crystal & space group & method & remark & formation energy [eV/atom] \\
\hline
Sn$_2$SeTe & R-3m & PBE+SOC & doubtful: it includes the strain energy of another functional's geometry & -0.34 \\